Relaxed structures from a DFT study of Ge on Al's site in Al7BN8 (Cm)

They can include metastable forms and reference structures, such as a clean host or a free molecule. Learned potentials proposed many of the starting structures, and made any amorphous part.

A periodic cell (Al41B6GeN48, charge -3), relaxed in r2SCAN with forces of up to 0.31 eV/Å left:
96
Lattice="9.7657 0 0.0055 4.8829 -9.1373 0.0027 -0.0177 0 -10.5579" pbc="T T T"
Al 4.877 -9.13 -10.552
Al 4.877 -3.047 -10.551
Al 9.863 -9.126 -10.514
N 7.987 -3.08 -10.505
Al 9.861 -3.029 -10.52
N 7.971 -9.003 -10.443
Al 12.261 -7.581 -9.705
Al 2.496 -4.586 -9.706
N 10.373 -4.587 -9.653
N 5.486 -7.617 -9.633
N 10.378 -7.582 -9.646
Al 7.406 -4.655 -9.614
N 5.504 -4.553 -9.644
Al 7.365 -1.582 -9.614
N 5.476 -1.541 -9.617
N 10.369 -1.483 -9.606
Al 2.486 -1.43 -9.577
Ge 7.429 -7.336 -9.468
Al 9.813 -7.657 -7.853
N 12.807 -7.522 -7.874
N 3.042 -4.699 -7.874
Al 4.968 -4.6 -7.864
Al 9.818 -4.565 -7.87
Al 4.956 -7.62 -7.836
N 7.919 -1.632 -7.777
Al 4.952 -1.53 -7.83
Al 9.83 -1.548 -7.826
N 7.919 -4.342 -7.745
N 3.043 -1.464 -7.744
N 7.933 -7.972 -7.571
Al 7.408 -6.13 -7.097
N 10.564 -6.106 -7.067
B 12.232 -6.105 -7.087
Al 12.282 -9.114 -6.955
N 5.549 -6.107 -6.986
Al 2.513 -3.115 -6.951
N 10.437 -3.067 -6.984
N 5.702 -3.049 -7.004
B 7.367 -3.033 -6.979
N 0.808 -0.042 -6.981
N 5.563 -0.019 -6.978
B 2.49 -0.092 -6.891
N 12.73 -6.107 -5.629
N 7.888 -3.012 -5.393
N 8.033 -6.099 -5.315
Al 9.921 -6.099 -5.279
Al 9.792 -3.065 -5.256
N 3 -0.082 -5.311
Al 4.905 -0.008 -5.251
N 12.899 -9.097 -5.212
Al 4.834 -6.1 -5.244
N 3.133 -3.11 -5.206
Al 5.006 -3.049 -5.249
Al 0.121 -0.017 -5.235
N 5.524 -7.615 -4.375
Al 7.397 -7.595 -4.4
N 10.413 -7.636 -4.368
N 5.524 -4.581 -4.386
Al 7.393 -4.596 -4.429
N 10.424 -4.564 -4.368
Al 12.337 -7.498 -4.282
Al 2.582 -4.708 -4.276
Al 2.502 -1.609 -4.297
N 10.38 -1.564 -4.321
N 5.506 -1.51 -4.33
Al 7.39 -1.473 -4.337
Al 4.868 -7.559 -2.619
Al 9.885 -7.603 -2.592
N 7.959 -7.475 -2.582
N 7.956 -4.655 -2.623
Al 4.869 -4.605 -2.623
Al 9.885 -4.559 -2.595
N 3.033 -1.557 -2.454
Al 4.946 -1.548 -2.549
N 7.917 -1.458 -2.491
Al 9.825 -1.484 -2.546
N 12.756 -7.955 -2.414
N 2.995 -4.204 -2.401
Al 12.364 -6.082 -1.915
N 5.738 -6.079 -1.772
N 10.488 -6.082 -1.755
B 7.389 -6.046 -1.841
N 5.535 -9.083 -1.715
Al 7.377 -9.032 -1.67
N 5.536 -3.083 -1.719
Al 7.382 -3.101 -1.701
B 2.463 -2.952 -1.666
N 10.565 -2.995 -1.7
B 7.345 -0.07 -1.683
N 5.676 -0.031 -1.703
N 7.923 -5.994 -0.41
Al 9.791 -6.082 -0.053
N 12.915 -6.084 -0.061
N 2.992 -2.961 -0.058
N 7.874 -0.049 -0.075
Al 5.026 -6.075 -0.026

A periodic cell (Al41B6GeN48, charge -2, atomic moments summing to 0.4 μB), relaxed in r2SCAN with forces of up to 0.29 eV/Å left:
96
Lattice="9.7657 0 0.0055 4.8829 -9.1373 0.0027 -0.0177 0 -10.5579" pbc="T T T"
Al 4.884 -9.131 -10.548
Al 9.876 -9.118 -10.515
N 7.983 -9.009 -10.451
N 7.997 -3.074 -10.512
Al 4.88 -3.045 -10.547
Al 9.872 -3.037 -10.521
Al 12.261 -7.58 -9.672
Al 2.494 -4.59 -9.674
N 5.493 -7.619 -9.633
N 10.382 -7.58 -9.635
N 5.503 -4.55 -9.644
Al 7.406 -4.648 -9.618
N 10.373 -4.591 -9.643
Al 7.37 -1.575 -9.626
N 5.48 -1.537 -9.625
N 10.374 -1.488 -9.614
Al 2.49 -1.434 -9.59
Ge 7.438 -7.344 -9.47
Al 4.972 -4.596 -7.864
Al 9.817 -4.567 -7.862
Al 9.814 -7.653 -7.845
Al 4.962 -7.626 -7.838
N 12.811 -7.513 -7.838
N 3.044 -4.708 -7.838
N 7.92 -1.632 -7.789
N 3.045 -1.465 -7.755
Al 4.955 -1.527 -7.837
Al 9.831 -1.549 -7.834
N 7.917 -4.342 -7.748
N 7.933 -7.973 -7.574
Al 7.415 -6.13 -7.108
Al 12.279 -9.127 -6.965
N 5.555 -6.108 -6.999
N 10.577 -6.105 -7.042
B 12.233 -6.104 -7.042
Al 2.508 -3.101 -6.958
N 10.433 -3.065 -6.984
N 5.701 -3.048 -7.006
B 7.363 -3.035 -6.988
N 0.809 -0.043 -6.983
N 5.561 -0.02 -6.978
B 2.487 -0.093 -6.899
N 12.746 -6.106 -5.535
N 7.879 -3.017 -5.396
Al 4.869 -6.101 -5.276
N 8.021 -6.098 -5.317
Al 9.901 -6.1 -5.274
Al 9.781 -3.06 -5.263
Al 5.006 -3.046 -5.254
N 2.992 -0.078 -5.314
Al 4.894 -0.013 -5.258
N 12.898 -9.119 -5.224
N 3.131 -3.087 -5.217
Al 0.122 -0.021 -5.241
N 5.507 -7.607 -4.374
Al 7.388 -7.595 -4.407
N 10.401 -7.639 -4.366
N 5.505 -4.589 -4.382
Al 7.383 -4.596 -4.435
N 10.41 -4.562 -4.366
Al 12.301 -7.574 -4.325
Al 2.543 -4.634 -4.317
Al 2.497 -1.597 -4.301
N 10.378 -1.564 -4.324
N 5.504 -1.51 -4.333
Al 7.387 -1.485 -4.342
Al 4.92 -7.595 -2.604
Al 9.863 -7.597 -2.592
N 7.943 -7.479 -2.587
Al 4.919 -4.567 -2.607
N 7.94 -4.649 -2.627
Al 9.861 -4.565 -2.594
Al 4.955 -1.535 -2.554
N 12.785 -7.869 -2.455
N 3.04 -1.589 -2.457
Al 9.834 -1.496 -2.549
N 7.923 -1.426 -2.495
N 3.022 -4.29 -2.444
N 5.71 -6.078 -1.78
Al 12.325 -6.082 -1.812
B 7.378 -6.046 -1.846
N 5.547 -9.104 -1.71
Al 7.387 -9.052 -1.668
N 10.469 -6.082 -1.746
N 5.547 -3.06 -1.713
Al 7.391 -3.079 -1.699
B 2.469 -2.993 -1.68
N 10.579 -3.018 -1.71
N 5.691 -0.008 -1.715
B 7.353 -0.03 -1.698
N 7.905 -5.992 -0.417
N 2.993 -2.985 -0.074
N 7.88 -0.025 -0.091
Al 5.03 -6.076 -0.015
Al 9.772 -6.084 -0.035
N 12.916 -6.085 -0.022

A periodic cell (Al41B6GeN48, charge -5), relaxed in r2SCAN with forces of up to 0.35 eV/Å left:
96
Lattice="9.7657 0 0.0055 4.8829 -9.1373 0.0027 -0.0177 0 -10.5579" pbc="T T T"
Al 4.965 -6.109 -10.543
Al 9.856 -3.027 -10.531
N 3.072 -0.012 -10.498
Al 4.943 -0.015 -10.541
Al 9.724 -0.006 -10.539
N 10.302 -7.585 -9.686
Al 12.173 -7.527 -9.729
Al 2.465 -4.574 -9.7
Al 7.346 -4.565 -9.697
N 5.477 -1.561 -9.664
Al 7.355 -1.581 -9.686
Al 7.383 -7.658 -9.57
N 5.495 -7.637 -9.616
N 5.464 -4.568 -9.648
N 10.347 -4.58 -9.641
Al 2.481 -1.498 -9.58
N 10.365 -1.496 -9.601
Al 9.899 -7.611 -7.858
N 12.516 -7.278 -7.919
Al 4.892 -4.65 -7.868
N 2.987 -4.619 -7.877
N 7.861 -4.513 -7.869
Al 9.767 -4.508 -7.857
N 7.843 -1.743 -7.863
Al 5.015 -1.539 -7.859
Ge 4.748 -7.899 -7.84
N 7.985 -7.765 -7.754
N 3.124 -1.425 -7.769
Al 9.77 -1.425 -7.815
B 12.125 -6.022 -7.103
N 5.658 -3.112 -7.054
B 7.316 -3.077 -7.087
Al 12.396 -9.093 -7.04
N 5.467 -6.222 -7.008
Al 7.354 -6.139 -6.957
N 10.473 -6.021 -7.032
Al 2.479 -3.038 -6.953
N 10.388 -3.004 -6.978
N 5.621 -0.01 -7.01
N 1.093 -0.108 -6.891
B 2.6 -0.056 -6.905
N 12.693 -6.072 -5.636
N 7.841 -3.065 -5.624
Al 9.897 -6.078 -5.253
Al 5.04 -3.066 -5.267
N 3.135 -0.015 -5.331
Al 5.021 -0.007 -5.257
Al 4.797 -6.117 -5.195
N 8.01 -6.065 -5.223
N 3.152 -3.086 -5.229
Al 9.713 -3.056 -5.2
Al 0.17 -0.017 -5.243
N 8.044 -0.001 -5.22
N 5.554 -7.629 -4.35
N 5.554 -4.589 -4.388
N 10.434 -4.57 -4.36
N 5.558 -1.531 -4.351
Al 7.425 -7.586 -4.335
N 10.429 -7.617 -4.349
Al 12.35 -7.511 -4.294
Al 2.58 -4.684 -4.296
Al 7.463 -4.463 -4.286
Al 2.541 -1.575 -4.336
Al 7.478 -1.635 -4.289
N 10.433 -1.539 -4.335
Al 4.845 -7.588 -2.604
Al 9.869 -7.593 -2.569
Al 4.888 -4.651 -2.633
Al 9.767 -4.497 -2.615
Al 4.988 -1.559 -2.575
Al 9.735 -1.562 -2.59
N 7.944 -7.554 -2.488
N 3.061 -1.599 -2.494
N 12.72 -7.871 -2.386
N 7.884 -4.924 -2.407
N 3.007 -4.227 -2.419
N 7.851 -1.267 -2.377
Al 12.326 -6.043 -1.903
Al 7.448 -3.098 -1.902
N 5.558 -3.108 -1.752
N 5.71 -6.153 -1.695
B 7.338 -6.176 -1.685
N 10.438 -6.042 -1.748
B 2.462 -2.975 -1.689
N 10.597 -2.998 -1.685
N 0.612 -0.002 -1.722
Al 2.458 -0.008 -1.689
N 5.644 -0.009 -1.705
B 7.322 -0.001 -1.66
N 7.869 -6.147 -0.065
N 12.882 -6.058 -0.059
N 3 -2.996 -0.074
N 12.729 -9.126 -0.031
Al 9.758 -6.069 -0.041
Al 4.897 -3.066 -0.036
N 8.002 -3.072 -0.043

A periodic cell (Al41B6GeN48, charge -4, atomic moments summing to 0.4 μB), relaxed in r2SCAN with forces of up to 0.17 eV/Å left:
96
Lattice="9.7657 0 0.0055 4.8829 -9.1373 0.0027 -0.0177 0 -10.5579" pbc="T T T"
Al 9.858 -9.119 -10.545
Al 14.594 -9.133 -10.5
Al 4.971 -6.104 -10.513
N 12.865 -6.065 -10.543
Al 9.888 -3.029 -10.542
N 3.098 -0.007 -10.513
N 10.326 -7.569 -9.671
N 5.476 -4.54 -9.655
Al 7.363 -4.53 -9.699
N 5.511 -1.529 -9.677
Al 7.401 -1.51 -9.679
Al 7.379 -7.658 -9.57
N 5.494 -7.627 -9.59
Al 12.212 -7.564 -9.632
Al 2.474 -4.58 -9.639
N 10.358 -4.577 -9.628
Al 2.506 -1.5 -9.61
N 10.393 -1.507 -9.622
Al 4.916 -4.61 -7.872
N 7.88 -4.506 -7.866
Al 5.041 -1.521 -7.872
Ge 4.708 -7.893 -7.778
N 8.005 -7.752 -7.764
Al 9.929 -7.588 -7.846
N 12.483 -7.188 -7.831
N 2.996 -4.6 -7.803
Al 9.771 -4.489 -7.847
N 7.849 -1.793 -7.833
N 3.151 -1.419 -7.803
Al 9.766 -1.433 -7.848
Al 12.405 -9.099 -7.096
B 7.318 -3.085 -7.064
N 10.501 -9.135 -7.01
N 5.513 -6.141 -7.033
Al 7.371 -6.128 -6.985
N 10.49 -5.981 -6.978
B 12.11 -5.974 -7.047
N 5.664 -3.092 -7.041
Al 2.47 -2.982 -6.969
N 10.387 -2.992 -6.974
N 1.106 -0.136 -6.934
B 2.596 -0.052 -6.948
N 7.824 -3.085 -5.573
N 12.744 -6.057 -5.369
Al 5.015 -9.116 -5.313
Al 4.876 -6.112 -5.298
Al 5.025 -3.059 -5.269
N 3.111 0.001 -5.346
Al 4.99 -0.009 -5.28
N 8.004 -0.041 -5.251
N 7.989 -6.069 -5.23
Al 9.859 -6.061 -5.236
N 3.136 -3.029 -5.245
Al 9.702 -3.022 -5.213
Al 7.395 -7.588 -4.354
N 10.392 -7.613 -4.358
Al 12.274 -7.644 -4.39
N 5.503 -4.606 -4.365
Al 2.499 -4.527 -4.353
N 10.397 -4.541 -4.353
Al 2.516 -1.531 -4.35
N 5.538 -1.526 -4.362
N 10.411 -1.498 -4.353
N 5.509 -7.596 -4.349
Al 7.426 -4.502 -4.297
Al 7.452 -1.608 -4.318
Al 4.926 -7.662 -2.574
Al 9.817 -7.564 -2.581
Al 4.998 -4.574 -2.577
Al 9.714 -4.459 -2.61
Al 9.725 -1.585 -2.607
Al 5.003 -1.519 -2.586
N 12.783 -7.651 -2.54
N 7.906 -7.565 -2.504
N 3.072 -4.413 -2.513
N 3.074 -1.653 -2.506
N 7.834 -4.919 -2.422
N 7.843 -1.168 -2.45
Al 7.486 -3.032 -1.901
N 10.54 -9.079 -1.739
B 12.207 -9.055 -1.724
B 7.314 -6.168 -1.691
N 5.663 -6.149 -1.704
N 10.393 -6.023 -1.738
Al 12.241 -6.035 -1.718
B 2.488 -3.035 -1.713
N 5.59 -3.044 -1.741
N 10.658 -3.032 -1.7
N 0.623 -0.04 -1.698
Al 2.467 -0.044 -1.686
N 12.718 -9.064 -0.168
N 7.849 -6.135 -0.083
N 3.027 -3.037 -0.106
N 8.034 -3.032 -0.055
Al 9.743 -6.068 -0.014
Al 4.927 -3.035 -0.026

A periodic cell (Al41B6GeN48, charge -2, atomic moments summing to 0.4 μB), relaxed in r2SCAN with forces of up to 0.24 eV/Å left:
96
Lattice="9.7657 0 0.0055 4.8829 -9.1373 0.0027 -0.0177 0 -10.5579" pbc="T T T"
Al 9.868 -9.126 -10.537
Al 14.614 -9.135 -10.521
Al 4.986 -6.082 -10.54
N 12.875 -6.057 -10.542
Al 9.888 -3.028 -10.528
N 3.114 -0.004 -10.522
N 5.526 -7.614 -9.658
N 10.327 -7.565 -9.657
Al 12.199 -7.529 -9.651
Al 7.355 -4.535 -9.676
Al 7.375 -1.555 -9.675
N 5.496 -1.538 -9.661
Al 7.402 -7.646 -9.607
Al 2.47 -4.57 -9.639
N 10.355 -4.576 -9.624
N 5.472 -4.539 -9.648
Al 2.496 -1.488 -9.613
N 10.383 -1.494 -9.619
Ge 4.751 -7.914 -7.91
Al 4.906 -4.634 -7.871
Al 5.008 -1.526 -7.862
N 7.978 -7.756 -7.777
Al 9.887 -7.602 -7.842
N 12.556 -7.254 -7.801
N 2.992 -4.624 -7.8
N 7.867 -4.497 -7.836
Al 9.773 -4.499 -7.845
N 7.839 -1.76 -7.826
N 3.11 -1.403 -7.791
Al 9.76 -1.418 -7.844
Al 12.373 -9.109 -7.07
N 5.469 -6.226 -7.054
B 7.302 -3.077 -7.05
Al 7.347 -6.146 -6.995
N 10.501 -6.008 -6.991
B 12.117 -5.996 -7.031
N 5.663 -3.103 -7.032
Al 2.468 -2.993 -6.973
N 10.382 -2.984 -6.987
N 5.607 0 -7.008
N 1.047 -0.075 -6.911
B 2.57 -0.026 -6.944
N 7.837 -3.063 -5.502
N 12.736 -6.059 -5.379
N 7.97 -9.133 -5.342
Al 4.865 -6.114 -5.294
N 7.982 -6.082 -5.25
Al 5.016 -3.051 -5.268
Al 4.963 -0.002 -5.279
N 8.051 -0.001 -5.277
Al 9.86 -6.07 -5.245
N 3.133 -3.03 -5.248
Al 9.728 -3.027 -5.242
Al 0.171 -0.002 -5.247
Al 7.396 -7.585 -4.35
N 10.395 -7.618 -4.357
Al 12.276 -7.632 -4.383
N 5.5 -4.607 -4.378
Al 2.493 -4.524 -4.361
N 10.383 -4.54 -4.356
N 5.541 -1.512 -4.361
Al 7.437 -1.541 -4.355
N 5.508 -7.589 -4.342
Al 7.401 -4.551 -4.343
Al 2.524 -1.539 -4.348
N 10.413 -1.531 -4.334
Al 4.942 -7.641 -2.569
Al 9.833 -7.574 -2.579
Al 4.979 -4.562 -2.591
Al 9.775 -4.506 -2.597
Al 9.784 -1.553 -2.582
Al 4.992 -1.52 -2.584
N 12.795 -7.684 -2.525
N 7.918 -7.527 -2.505
N 7.873 -4.823 -2.472
N 3.059 -4.414 -2.519
N 3.068 -1.646 -2.507
N 7.883 -1.248 -2.469
Al 7.447 -3.036 -1.816
N 10.567 -9.097 -1.731
B 12.212 -9.082 -1.704
N 5.685 -6.113 -1.728
B 7.328 -6.128 -1.704
N 10.41 -6.041 -1.73
Al 12.254 -6.047 -1.715
B 2.482 -3.033 -1.71
N 5.578 -3.044 -1.736
N 10.629 -3.036 -1.706
N 0.64 -0.024 -1.707
Al 2.486 -0.021 -1.688
N 12.73 -9.088 -0.108
N 7.861 -6.105 -0.107
N 3.008 -3.032 -0.111
Al 9.751 -6.061 -0.01
Al 4.905 -3.037 -0.019
N 8.029 -3.045 -0.03

A periodic cell (Al41B6GeN48, charge -5), relaxed in HSE06 with forces of up to 0.15 eV/Å left:
96
Lattice="9.7657 0 0.0055 4.8829 -9.1373 0.0027 -0.0177 0 -10.5579" pbc="T T T"
Al 4.968 -6.111 -10.547
Al 9.856 -3.026 -10.533
N 3.076 -0.012 -10.495
Al 4.95 -0.015 -10.538
Al 9.719 -0.006 -10.532
N 10.305 -7.584 -9.683
Al 12.179 -7.526 -9.723
Al 2.467 -4.578 -9.701
Al 7.347 -4.561 -9.697
N 5.477 -1.564 -9.661
Al 7.36 -1.582 -9.681
Al 7.386 -7.658 -9.568
N 5.494 -7.636 -9.607
N 5.464 -4.569 -9.649
N 10.347 -4.58 -9.645
Al 2.482 -1.496 -9.577
N 10.366 -1.496 -9.6
Al 9.904 -7.611 -7.855
N 12.527 -7.267 -7.912
Al 4.896 -4.658 -7.869
N 2.989 -4.617 -7.875
N 7.861 -4.512 -7.866
Al 9.769 -4.505 -7.861
N 7.841 -1.752 -7.853
Al 5.017 -1.539 -7.854
Ge 4.757 -7.889 -7.849
N 7.989 -7.766 -7.751
N 3.123 -1.417 -7.762
Al 9.769 -1.428 -7.816
B 12.128 -6.02 -7.104
N 5.659 -3.117 -7.052
B 7.315 -3.08 -7.084
Al 12.393 -9.091 -7.044
N 5.466 -6.239 -7.023
Al 7.351 -6.14 -6.956
N 10.478 -6.018 -7.031
Al 2.479 -3.036 -6.951
N 10.392 -3.003 -6.983
N 5.619 -0.009 -7.008
N 1.092 -0.098 -6.901
B 2.595 -0.054 -6.908
N 12.686 -6.07 -5.642
N 7.835 -3.069 -5.628
Al 9.897 -6.076 -5.25
Al 5.04 -3.07 -5.264
N 3.125 -0.015 -5.337
Al 5.013 -0.009 -5.259
Al 4.796 -6.122 -5.215
N 8.007 -6.063 -5.225
N 3.15 -3.089 -5.228
Al 9.712 -3.052 -5.213
Al 0.167 -0.018 -5.248
N 8.039 0 -5.226
N 5.548 -7.627 -4.351
N 5.544 -4.6 -4.388
N 10.424 -4.562 -4.359
N 5.552 -1.532 -4.352
Al 7.422 -7.583 -4.335
N 10.422 -7.619 -4.349
Al 12.342 -7.516 -4.297
Al 2.571 -4.682 -4.294
Al 7.453 -4.466 -4.283
Al 2.539 -1.578 -4.336
Al 7.472 -1.629 -4.293
N 10.428 -1.541 -4.333
Al 4.852 -7.6 -2.599
Al 9.873 -7.592 -2.567
Al 4.894 -4.641 -2.626
Al 9.773 -4.509 -2.608
Al 4.992 -1.561 -2.574
Al 9.742 -1.549 -2.582
N 7.945 -7.55 -2.486
N 3.062 -1.601 -2.491
N 12.723 -7.876 -2.385
N 7.884 -4.93 -2.402
N 3.007 -4.219 -2.415
N 7.853 -1.26 -2.378
Al 12.324 -6.042 -1.904
Al 7.445 -3.096 -1.903
N 5.714 -6.155 -1.7
B 7.34 -6.175 -1.689
N 10.442 -6.046 -1.742
N 5.562 -3.105 -1.747
B 2.465 -2.974 -1.693
N 10.602 -2.998 -1.689
N 0.62 -0.001 -1.709
Al 2.462 -0.007 -1.685
N 5.65 -0.01 -1.705
B 7.328 0 -1.668
N 7.864 -6.147 -0.071
N 12.883 -6.059 -0.064
N 2.995 -2.995 -0.077
N 12.725 -9.125 -0.036
Al 9.755 -6.071 -0.041
Al 4.893 -3.067 -0.036
N 8.001 -3.07 -0.046

A periodic cell (Al41B6GeN48, charge -4, net moment 1 μB), relaxed in HSE06:
96
Lattice="9.7657 0 0.0055 4.8829 -9.1373 0.0027 -0.0177 0 -10.5579" pbc="T T T"
Al 9.862 -9.12 -10.543
Al 14.593 -9.13 -10.491
Al 4.976 -6.107 -10.511
N 12.866 -6.062 -10.542
Al 9.889 -3.03 -10.548
N 3.099 -0.006 -10.508
N 10.325 -7.568 -9.667
N 5.474 -4.541 -9.656
Al 7.361 -4.529 -9.706
N 5.511 -1.534 -9.679
Al 7.402 -1.518 -9.686
Al 7.38 -7.658 -9.564
N 5.492 -7.625 -9.572
Al 12.21 -7.553 -9.632
Al 2.473 -4.577 -9.64
N 10.356 -4.578 -9.632
Al 2.506 -1.502 -9.609
N 10.394 -1.51 -9.623
Al 4.918 -4.614 -7.872
N 7.878 -4.502 -7.871
Al 9.772 -4.486 -7.851
Al 5.046 -1.519 -7.872
Al 9.767 -1.43 -7.851
Ge 4.713 -7.893 -7.777
N 8.007 -7.755 -7.757
Al 9.931 -7.588 -7.842
N 12.491 -7.182 -7.83
N 2.994 -4.6 -7.802
N 7.847 -1.794 -7.835
N 3.153 -1.412 -7.799
Al 12.407 -9.099 -7.088
B 12.108 -5.971 -7.054
B 7.318 -3.084 -7.071
N 10.509 -9.134 -7.009
N 5.512 -6.151 -7.042
Al 7.369 -6.125 -6.983
N 10.492 -5.979 -6.979
N 5.666 -3.094 -7.043
Al 2.473 -2.979 -6.967
N 10.39 -2.987 -6.981
N 1.111 -0.129 -6.94
B 2.599 -0.051 -6.947
N 7.822 -3.086 -5.584
N 12.738 -6.057 -5.374
Al 5.013 -9.118 -5.316
Al 4.87 -6.12 -5.306
Al 5.028 -3.061 -5.269
N 3.108 0.001 -5.349
Al 4.987 -0.01 -5.281
N 7.983 -6.064 -5.227
Al 9.859 -6.059 -5.234
N 3.135 -3.028 -5.244
Al 9.702 -3.02 -5.227
N 7.997 -0.051 -5.248
Al 7.393 -7.586 -4.355
N 10.389 -7.614 -4.357
Al 12.275 -7.647 -4.39
N 5.498 -4.613 -4.369
Al 2.499 -4.525 -4.353
N 10.391 -4.536 -4.35
N 5.534 -1.527 -4.36
N 10.407 -1.501 -4.351
N 5.506 -7.6 -4.348
Al 7.419 -4.498 -4.295
Al 7.447 -1.614 -4.312
Al 2.515 -1.531 -4.348
Al 4.929 -7.663 -2.572
Al 9.819 -7.564 -2.58
Al 5.001 -4.577 -2.579
Al 9.718 -4.471 -2.604
Al 9.73 -1.573 -2.599
Al 5.005 -1.522 -2.584
N 12.784 -7.651 -2.535
N 7.905 -7.564 -2.502
N 3.071 -4.406 -2.51
N 3.072 -1.656 -2.5
N 7.835 -4.929 -2.418
N 7.844 -1.157 -2.44
Al 7.482 -3.033 -1.91
N 10.543 -9.08 -1.737
B 12.209 -9.051 -1.717
N 5.668 -6.151 -1.703
B 7.315 -6.172 -1.691
N 10.397 -6.026 -1.735
Al 12.244 -6.031 -1.716
B 2.488 -3.033 -1.716
N 5.592 -3.048 -1.742
N 10.662 -3.033 -1.709
N 0.626 -0.037 -1.688
Al 2.47 -0.044 -1.68
N 12.716 -9.06 -0.163
N 7.846 -6.138 -0.087
N 3.023 -3.035 -0.114
N 8.03 -3.033 -0.065
Al 9.74 -6.069 -0.015
Al 4.923 -3.037 -0.03

A periodic cell (Al41B6GeN48, charge -4, net moment 1 μB), relaxed in DD-RSH-CAM with forces of up to 0.15 eV/Å left:
96
Lattice="9.7657 0 0.0055 4.8829 -9.1373 0.0027 -0.0177 0 -10.5579" pbc="T T T"
Al 9.862 -9.121 -10.542
Al 14.595 -9.129 -10.486
Al 4.978 -6.106 -10.511
N 12.867 -6.06 -10.542
Al 9.889 -3.031 -10.55
N 3.099 -0.006 -10.508
N 10.326 -7.569 -9.667
N 5.476 -4.542 -9.656
Al 7.363 -4.53 -9.703
N 5.51 -1.535 -9.678
Al 7.399 -1.524 -9.685
Al 7.379 -7.657 -9.569
N 5.491 -7.622 -9.569
Al 12.209 -7.547 -9.634
Al 2.473 -4.576 -9.642
N 10.357 -4.578 -9.634
Al 2.506 -1.501 -9.611
N 10.396 -1.513 -9.627
Al 4.921 -4.613 -7.871
N 7.882 -4.503 -7.871
Al 9.774 -4.487 -7.853
Al 5.044 -1.518 -7.871
Al 9.769 -1.43 -7.855
Ge 4.717 -7.888 -7.773
N 8.006 -7.751 -7.762
Al 9.929 -7.591 -7.843
N 12.5 -7.185 -7.834
N 2.996 -4.6 -7.806
N 7.847 -1.791 -7.835
N 3.151 -1.414 -7.801
Al 12.408 -9.1 -7.075
B 12.108 -5.976 -7.061
B 7.319 -3.079 -7.068
N 10.51 -9.133 -7.008
N 5.512 -6.15 -7.043
Al 7.369 -6.123 -6.984
N 10.492 -5.983 -6.982
N 5.664 -3.091 -7.041
Al 2.473 -2.982 -6.969
N 10.391 -2.988 -6.985
N 1.109 -0.122 -6.946
B 2.594 -0.051 -6.949
N 7.823 -3.085 -5.583
N 12.738 -6.059 -5.373
N 3.108 0.001 -5.35
Al 5.01 -9.114 -5.318
Al 4.868 -6.125 -5.308
Al 5.026 -3.062 -5.268
Al 4.985 -0.01 -5.281
N 7.984 -6.065 -5.229
Al 9.86 -6.059 -5.236
N 3.132 -3.028 -5.246
Al 9.703 -3.019 -5.231
N 7.992 -0.052 -5.238
Al 7.393 -7.586 -4.355
N 10.388 -7.614 -4.357
Al 12.273 -7.648 -4.385
N 5.495 -4.615 -4.371
Al 2.496 -4.526 -4.357
N 10.39 -4.536 -4.353
Al 2.513 -1.531 -4.351
N 5.529 -1.528 -4.359
N 10.406 -1.499 -4.354
N 5.509 -7.601 -4.347
Al 7.414 -4.501 -4.3
Al 7.44 -1.613 -4.308
Al 4.932 -7.661 -2.571
Al 9.821 -7.567 -2.578
Al 4.999 -4.575 -2.582
Al 9.722 -4.478 -2.605
Al 9.734 -1.566 -2.6
Al 5.003 -1.524 -2.584
N 7.907 -7.564 -2.503
N 12.787 -7.65 -2.532
N 3.069 -4.408 -2.514
N 3.07 -1.653 -2.502
N 7.837 -4.927 -2.42
N 7.846 -1.16 -2.434
Al 7.477 -3.034 -1.905
N 10.542 -9.084 -1.734
B 12.211 -9.055 -1.71
B 7.317 -6.167 -1.692
N 5.668 -6.148 -1.703
N 10.4 -6.03 -1.734
Al 12.246 -6.032 -1.715
B 2.484 -3.033 -1.716
N 5.589 -3.049 -1.741
N 10.658 -3.034 -1.711
N 0.628 -0.033 -1.684
Al 2.47 -0.041 -1.68
N 12.717 -9.061 -0.153
N 7.85 -6.136 -0.086
N 3.025 -3.035 -0.113
N 8.029 -3.035 -0.063
Al 9.742 -6.07 -0.015
Al 4.923 -3.039 -0.029
